Al2Se3TeZn (P1) by r2SCAN+rVV10 → CBM effective mass 0.26 m_e
AtBr2Tl3 (Immm) by r2SCAN+rVV10 → CBM effective mass 0.31 m_e